When the (100) surface of MnAl (Pmma) (21.3 Å film) is calculated with GGA-PBEsol, the magnetic moment is 1.2 Bohr magnetons per atom.

When the Br6K2Ru (001) surface (C2/m) (film thickness 11.8 Å) is calculated with r²SCAN, the magnetic moment is 0.2 Bohr magnetons per atom.